First-principles data

Si(111), with one H on each top Si atom, then modified (H replaced by Br: 2.6 per nm²), recoil ejection of SiBr from the surface, kick along the outward normal to the group SiBr as a whole, which has 3 Si-Si bonds to the surface and whose Si lies 2.25 Å below the highest atom, 1.15 nm² cell at 0 K, one trajectory after a recoil of 18.73 eV by r2SCAN molecular dynamics -> ΔPE at 9.1 fs 0.88 eV, ΔPE at 18.58 fs 2.74 eV, ΔPE at 28.37 fs 4.50 eV, ΔPE at 38.53 fs 5.71 eV, ΔPE at 50.91 fs 6.84 eV, ΔPE at 62.08 fs 7.90 eV
reconstructed variant of F-bearing amorphous HfO₂, recoil ejection of HfF4 from the surface, single trajectory, E_recoil = 11.81 eV, HfF₄ with its bridging ligands kicked collectively along the outward normal, 2 Hf–O + 3 F–Hf bonds to the surface, Hf depth 1.90 Å below the top atom, cell area 1.19 nm², 0 K by r2SCAN molecular dynamics (remark: may be off, as the trajectory didn't conserve energy well; a learned potential made the glass) -> ΔPE at 20.04 fs 2.23 eV, ΔPE at 38.04 fs 3.98 eV, ΔPE at 65.04 fs 6.40 eV, ΔPE at 100.95 fs 7.71 eV, ΔPE at 150.57 fs 8.56 eV, ΔPE at 220.09 fs 8.85 eV